the gas-phase protolysis Ti(CH3O)3I + CH3OH → Ti(CH3O)4 + HI; ωB97X-D3(BJ); length of the first reactant's titanium–iodine bond undergoing reaction 2.59 Å; Ti-I Mayer BO (reacting bond, reactant 1) 0.97; Hirshfeld partial charge on the Ti atom of the first reactant 0.55 e; R_H–O (reacting bond in reactant 2) 0.96 Å; BO_Mayer(H–O) of the reacting bond in reactant 2 0.98